| Crystal | Symmetry | System | Functional | Remark | Formation energy [eV] |
|---|---|---|---|---|---|
| NaCaYF$_{6}$ (sodium calcium yttrium fluoride) | No. 143 | neutral F vacancy (next to 2 Ca, 8 F, 1 Na and 1 Y), pure-element reservoirs, 27-atom supercell | PBEsol | - | 6.57 |
| SrNiSi2 | R3m | neutral Si interstitial, 32-atom cell, from the pure elements | PBEsol | - | 1.25 |
| intermetallic CaTi$_{2}$Ga$_{4}$ | No. 139 | neutral Ga interstitial, pure-element reservoirs, 28-atom supercell | PBEsol | - | 2.56 |
| Cd$_{7}$ZnSe$_{5}$Te$_{3}$ | No. 6 | neutral Zn on the Te site (site 3 of 3), pure-element reservoirs, 32-atom supercell | PET-MAD-S 1.6 (machine-learned potential) | - | 3.24 |
| intermetallic PdAu | No. 12 | neutral Au vacancy, 36-atom supercell, Pd-rich conditions | HSE06 | doubtful: it includes the strain energy of another functional's geometry | 1.18 |
| Sn$_{2}$Si$_{6}$C$_{5}$Ge$_{3}$ | No. 6 | neutral Ge on the Sn site (next to 2 C), pure-element reservoirs, 32-atom supercell | HSE06 | doubtful: it includes the strain energy of another functional's geometry | -1.22 |
| HgZn5Te6 | P-4m2 | neutral Te vacancy (site 2 of 3), 24-atom cell, from the pure elements | SevenNet-0 (machine-learned potential) | - | 2.28 |
| Cu$_{2}$HgSiSe$_{2}$Te$_{2}$ | No. 42 | neutral Hg on the Si site, pure-element reservoirs, 32-atom supercell | HSE06 | doubtful: it includes the strain energy of another functional's geometry | 1.60 |